Calculated properties

We ran r2SCAN on SnY3Se2 (space group C2/m) and found that its shear modulus G is 43 GPa and its elastic modulus (E) is 108 GPa.